Simulation summary

HSE12s gives a (101)-oriented surface of Al3CuCo2 in P4/mmm, tetragonal (5.4 Å thick film) (remark: doubtful: the cells may be in different spin or electronic states, so their differences needn't come from the stated change) an electronic DOS in a window of about ±0.2 eV centered on the Fermi energy of 0.228 states/eV per atom.

HSE12 predicts that a (010)-oriented surface of Pt5Ta in Cmmm, orthorhombic (11.8 Å thick film) has an electronic DOS in a window of about ±0.2 eV centered on the Fermi energy of 0.450 states/eV per atom.

vdW-DF3-opt2 predicts that a (11-20)-oriented film of Zr3C (approximately 8 Å thick) has an electronic DOS in a window of about ±0.2 eV centered on the Fermi energy of 1.034 states/eV per atom.

r2SCAN predicts that a (001)-oriented surface of Nb2Ti in Cmcm, orthorhombic (7.1 Å thick film) has an electronic DOS in a window of about ±0.2 eV centered on the Fermi energy of 1.250 states/eV per atom.

PBEsol gives a (100) film of LuFe4Ge2 (about 10 Å thick) an electronic DOS in a window of about ±0.2 eV centered on the Fermi energy of 0.746 states/eV per atom, a degree of spin polarisation around EF of -9.36 % and a largest local spin magnetic moment μ_spin of 2.138 μ_B.

PBEsol predicts that a (001)-oriented surface of In4Ni4Ca3 in I-43m, cubic (11.5 Å thick film) has an electronic DOS in a window of about ±0.2 eV centered on the Fermi energy of 0.693 states/eV per atom.

r2SCAN gives a (001)-oriented surface of PdYMg2 in Cmcm, orthorhombic (4.1 Å thick film) an electronic DOS in a window of about ±0.2 eV centered on the Fermi energy of 0.881 states/eV per atom.

r2SCAN gives a (110)-oriented surface of Ti4HfC5 in I4/m, tetragonal (9.8 Å thick film) an electronic DOS in a window of about ±0.2 eV centered on the Fermi energy of 0.139 states/eV per atom.

PBEsol+SOC gives NdNi2Sb2 in P4/nmm an electronic DOS in a window of about ±0.2 eV centered on the Fermi energy of 1.648 states/eV per atom, a largest local spin magnetic moment μ_spin of 3.057 μ_B and a maximum on-site orbital magnetic moment (absolute value) of 2.856 μ_B.

r2SCAN gives the (110) surface of MgCoAs in Pnma (6.7 Å film) (remark: doubtful) an electronic DOS in a window of about ±0.2 eV centered on the Fermi energy of 0.290 states/eV per atom, a degree of spin polarisation around EF of 50.24 % and a largest local spin magnetic moment μ_spin of 1.612 μ_B.

HSE06 gives HfZrBiSb in P-3m1 an electronic DOS in a window of about ±0.2 eV centered on the Fermi energy of 0.279 states/eV per atom.

HSE06 predicts that RhSr2 in Fm-3m, cubic has an electronic DOS in a window of about ±0.2 eV centered on the Fermi energy of 0.822 states/eV per atom and a mean carrier speed at the Fermi energy of 3.982 10⁵ m/s.

HISS predicts that a (110)-oriented surface of CuMo in P4/mmm, tetragonal (7.2 Å thick film) has an electronic DOS in a window of about ±0.2 eV centered on the Fermi energy of 0.619 states/eV per atom.

r2SCAN predicts that MoTa6 in I4/mmm, tetragonal has an electronic DOS in a window of about ±0.2 eV centered on the Fermi energy of 1.168 states/eV per atom.

r2SCAN predicts that a (11-20)-oriented surface of SnInSc4C2 in P-6m2, hexagonal (6.6 Å thick film) (remark: doubtful) has an electronic DOS in a window of about ±0.2 eV centered on the Fermi energy of 0.287 states/eV per atom.

PBEsol predicts that a (11-20)-oriented surface of IrTiGe in P-6m2, hexagonal (6.4 Å thick film) has an electronic DOS in a window of about ±0.2 eV centered on the Fermi energy of 0.894 states/eV per atom.

SG4 gives a (101)-oriented surface of Tl2Pd in I4/mcm, tetragonal (6.5 Å thick film) an electronic DOS in a window of about ±0.2 eV centered on the Fermi energy of 0.532 states/eV per atom.

r2SCAN predicts that a (010)-oriented surface of ZrHfN2 in Pmmn, orthorhombic (4.5 Å thick film) (remark: doubtful) has an electronic DOS in a window of about ±0.2 eV centered on the Fermi energy of 0.293 states/eV per atom.

WC predicts that Ru2O5 in C2/m, monoclinic has an electronic DOS in a window of about ±0.2 eV centered on the Fermi energy of 0.395 states/eV per atom.

PBEsol gives a (11-20)-oriented surface of Ga2Tb in P6/mmm, hexagonal (8.4 Å thick film) an electronic DOS in a window of about ±0.2 eV centered on the Fermi energy of 3.115 states/eV per atom, a degree of spin polarisation around EF of -77.47 % and a largest local spin magnetic moment μ_spin of 5.919 μ_B.

r2SCAN predicts that a (10-10)-oriented surface of SnZn3Y4 in R-3m, rhombohedral (7.3 Å thick film) has an electronic DOS in a window of about ±0.2 eV centered on the Fermi energy of 0.822 states/eV per atom.

r²SCAN+D3(BJ)-ATM gives the (100) surface of Rh3Pt in I4/mmm (7.6 Å film) an electronic DOS in a window of about ±0.2 eV centered on the Fermi energy of 1.697 states/eV per atom.

WC gives a (001)-oriented surface of ScYMg in P4/nmm, tetragonal (13.8 Å thick film) an electronic DOS in a window of about ±0.2 eV centered on the Fermi energy of 1.887 states/eV per atom.

LDA gives Ti2HfSb in Cmcm, orthorhombic an electronic DOS in a window of about ±0.2 eV centered on the Fermi energy of 0.788 states/eV per atom.

LDA gives a (10-10)-oriented surface of In3FeSc3Ge2 in P-62m, hexagonal (18.3 Å thick film) an electronic DOS in a window of about ±0.2 eV centered on the Fermi energy of 0.612 states/eV per atom.

PBEsol predicts that a (010)-oriented film of Cu2Ba3O5 (thickness ≈ 8 Å, indices referred to the ordered cell) has an electronic DOS in a window of about ±0.2 eV centered on the Fermi energy of 0.706 states/eV per atom.

HSE06 predicts that a (100)-oriented surface of PtCeSi in I41md, tetragonal (6.1 Å thick film) has an electronic DOS in a window of about ±0.2 eV centered on the Fermi energy of 0.675 states/eV per atom.

r2SCAN gives a (110)-oriented surface of Nb3SiN in Cmcm, orthorhombic (12.5 Å thick film) an electronic DOS in a window of about ±0.2 eV centered on the Fermi energy of 0.544 states/eV per atom.

HSE03 gives a (101)-oriented surface of Ga5Sc4Ca in P4/mmm, tetragonal (9.9 Å thick film) an electronic DOS in a window of about ±0.2 eV centered on the Fermi energy of 0.468 states/eV per atom.

HSEsol gives a (10-10)-oriented surface of Ni2CoMo2Si4 in P-3m1, trigonal (13.0 Å thick film) an electronic DOS in a window of about ±0.2 eV centered on the Fermi energy of 0.433 states/eV per atom.

HSE06 gives a (110)-oriented surface of ZnW2Ti3 in P4/mmm, tetragonal (4.5 Å thick film) an electronic DOS in a window of about ±0.2 eV centered on the Fermi energy of 0.944 states/eV per atom.

BEEF-vdW predicts that a (10-10)-oriented surface of SnHgCa in P63mc, hexagonal (4.2 Å thick film) has an electronic DOS in a window of about ±0.2 eV centered on the Fermi energy of 0.558 states/eV per atom.